[r2SCAN+rVV10] C15H23AlSi (P-1): aluminum 3p occupation number per atom = 1.3, silicon 3p occupation number per atom = 1.9, centroid of the occupied Si 3p PDOS (E_VBM = 0) = -4.49 eV, carbon 2p occupation number per atom = 3.3, centroid of the occupied C 2p PDOS (E_VBM = 0) = -4.38 eV, hydrogen 1s occupation number per atom = 0.6
[r2SCAN+U] Ba2CoRuO6 (C2/m): bulk modulus B = 123 GPa
[r2SCAN] Y7AlS5 (Cmcm): heat of formation = -1.84 eV/atom
[r2SCAN] Ti4RuS8 (C2/m): average Bader volume per Ti atom = 8.9 Å3, average Bader volume per Ru atom = 14.0 Å3, average Bader volume per S atom = 22.3 Å3
[r2SCAN] LaMg7Zn5 (Imm2): ρ × λ (worst axis) = 27.6 ×10⁻¹⁶ Ω m²
[r2SCAN] LaScIn2 (Fm-3m): heat of formation = -0.54 eV/atom
[r2SCAN+rVV10] GePTe (Pnna): ρ_calc = 4.43 g/cm^3
[r2SCAN] HfOsSi (Ima2): theoretical bandgap energy = 0.00 eV